Simulation summary

[r²SCAN] triclinic La2Co8B8H (P-1, #2), spin-restricted: formation energy from the elements = -0.31 eV per atom
[DD-r²SCANH with spin-orbit coupling] tetragonal NaTlBeF4 (I-4, #82): calculated band-gap energy = 8.21 eV
[r²SCAN+rVV10] cubic NaLiPtGa(331) surface (F-43m, #216): surface energy = 0.64 J/m²
[r²SCAN] Ba2Br4·H2O (Pmm2): calculated direct band gap = 4.94 eV
[r²SCAN] rhombohedral Ca2Pd6H (R3m, #160): cell volume per atom = 15.4 Å^3/atom
[VASP (PBEsol)] Si, doped with 10^19.2 cm⁻³ B, grown at 1200 °C: log₁₀(p/cm⁻³) = 19.20, acceptor level EA = 0.0263 eV, base-10 logarithm of the compensating charge per cubic centimeter = 13.06, solute supersaturation Δμ = -0.345 eV
[r²SCAN] α-ErAlB4: cell volume per atom = 10.0 Å^3/atom
[r²SCAN] NiRuP (F-43m): cell volume per atom = 12.7 Å^3/atom
[r²SCAN] hexagonal TbRhP (P-6m2, #187): formation energy from the elements = -1.37 eV per atom
[r²SCAN+rVV10] TlGaTe2 (I4/mcm): net magnetic moment μ = 0.00 μB per atom
[r²SCAN+rVV10] cubic antiperovskite Li3OI: formation energy from the elements = -1.65 eV per atom
[our DFT code (PBEsol)] Si: the Si(001) surface with 1 F, 1 Si and 1 H added, structure 3e5430: energy relative to the initial configuration = -1.32 eV
[PBEsol] tetragonal PdPtZn2 (P4/mmm, #123): net magnetic moment μ = 0.00 μB per atom
[PBE] B2 YCu(211) surface: surface energy = 1.16 J/m²
[r²SCAN] monoclinic BiBr3 (C2/m, #12): clamped-ion permittivity ε∞ computed with the r2SCAN functional = 4.59
[VASP (PBEsol with hybrid band edges)] GaAs doped to 10^18.3 cm⁻³ with magnesium, grown at 475 °C in 10^−1 bar of hydrogen with the anion chemical potential a fraction 0 of the way from the anion-poor to the anion-rich limit, and subsequently annealed at 475 °C: log₁₀(p/cm⁻³) = 17.59, acceptor level EA = 0.0203 eV, base-10 logarithm of the compensating charge per cubic centimeter = 17.76, solute supersaturation Δμ = 0.276 eV
[VASP (mBJ)] Ga2AsP with a thickness of 0.92 µm and a doping concentration of 1 × 10¹⁵ cm⁻³ (remark: an upper limit): log₁₀ J_tun at breakdown = -20 A/cm²
[r²SCAN+rVV10] TlSe-type TlInS2: mass density = 6.29 g/cc, decomposition energy (negative if stable) = 31 meV/atom, atomization energy per atom = 3.47 eV per atom
[HSE06] Pm2SnI2 (R-3m) (remark: 4f levels left out): calculated band-gap energy = 0.24 eV
[our DFT code (PBEsol)] TiN: the TiN(001) surface with 1 N and 4 O added, structure 0a172c: energy relative to the initial configuration = 1.07 eV
[r²SCAN] SrAl2O4 (P6322): formation energy from the elements = -3.28 eV per atom; vs measured: SrAl2O4 (P21): formation enthalpy -2338.9 kJ/mol (298 K)
[r²SCAN] Ba2SrPt2 (R-3): mass density = 7.64 g/cc, decomposition energy (negative if stable) = 6 meV/atom, atomization energy per atom = 4.23 eV per atom, DOS(EF) = 0.44 per eV per atom
[VASP (PBEsol, Makov-Payne)] fourfold vacancy in HfO2 at Δμ(O) = −3 eV: thermal trap depth (1st electron) = 1.83 eV, relaxation energy of the first added electron = 1.11 eV, optical ionization energy of the first trapped electron = 2.94 eV, EB = 0.000 eV
[r²SCAN+rVV10] Cs3Bi (Fm-3m): cell volume per atom = 49.0 Å^3/atom